Simulation summary

Task: estimate the PBEsol result for Si: silicon with 2 C added and 4 Si removed, in charge state −2, structure 40d60c.
Answer: energy change from the start -0.65 eV